r2SCAN predicts that fresnoite-type Rb$_2$V$_3$O$_8$ has a G of 22 GPa and a Young's modulus of 56 GPa. r2SCAN predicts that hexagonal ScGaO$_3$ (P6$_3$/mmc) has a G of 93 GPa and a Young's modulus of 242 GPa. r2SCAN predicts that Zr3SnO8 (P-43m) has a G of 45 GPa and a Young's modulus of 126 GPa. r2SCAN predicts that orthorhombic AgMgVO$_4$ (Pnma) has a G of 43 GPa and a Young's modulus of 113 GPa. r2SCAN gives ZrCuSiAs-type LaZnAsO a G of 42 GPa and a Young's modulus of 106 GPa. r²SCAN+rVV10 gives Mo2TcSe3I (P-1) a G of 34 GPa and a Young's modulus of 86 GPa. r2SCAN predicts that orthorhombic Zr$_3$Mn$_2$Ga$_6$ (Pmmn) has a G of 73 GPa and a Young's modulus of 177 GPa. r2SCAN gives cubic DyGa$_3$ (Pm-3m) a G of 43 GPa and a Young's modulus of 108 GPa. r²SCAN+rVV10 predicts that monoclinic LiBi$_4$Nb$_3$O$_{14}$ (C2/c) has a G of 58 GPa and a Young's modulus of 150 GPa. r2SCAN gives BaSrCoN2 (C2/m) a G of 20 GPa and a Young's modulus of 52 GPa. r2SCAN predicts that orthorhombic Al$_4$CO$_4$ (aluminium tetraoxycarbide) (Cmc2$_1$) has a G of 73 GPa and a Young's modulus of 186 GPa. r²SCAN+rVV10 gives tetragonal MgCd$_4$Te$_5$ (I-4) a G of 13 GPa and a Young's modulus of 36 GPa. r2SCAN predicts that ScFe6Ga6 (Immm) has a G of 73 GPa and a Young's modulus of 185 GPa. r²SCAN+rVV10 predicts that orthorhombic SrNi$_2$Si (Pmmn) has a G of 33 GPa and a Young's modulus of 88 GPa. r2SCAN gives tetragonal Mo$_2$Si (I4/mcm) a G of 129 GPa and a Young's modulus of 333 GPa. r2SCAN predicts that HoFeRu (Imma) has a G of 44 GPa and a Young's modulus of 119 GPa. r²SCAN+rVV10 gives YVO4 (I41/amd) a G of 53 GPa and a Young's modulus of 142 GPa. In the lab, YVO4 (I41/amd) shows a Young's modulus of 133 GPa. r²SCAN+rVV10 predicts that hexagonal Hf$_2$Se (dihafnium selenide) (P6$_3$/mmc) has a G of 76 GPa and a Young's modulus of 191 GPa. r²SCAN+U gives rhombohedral Ni$_2$FeSbO$_6$ (R3) a G of 87 GPa and a Young's modulus of 227 GPa. r²SCAN+rVV10 gives tetragonal HgAl$_2$Te$_4$ (I-4) a G of 18 GPa and a Young's modulus of 47 GPa. r2SCAN gives Zr3CN2 (P-3m1) a G of 171 GPa and a Young's modulus of 418 GPa. r2SCAN predicts that Hf$_3$InC$_2$ MAX phase has a G of 118 GPa and a Young's modulus of 285 GPa. r²SCAN+U gives orthorhombic Li$_5$MoBr$_8$ (Cmmm) a G of 13 GPa and a Young's modulus of 32 GPa. r2SCAN predicts that orthorhombic ThAl$_4$Si$_2$ (Cmmm) has a G of 38 GPa and a Young's modulus of 102 GPa.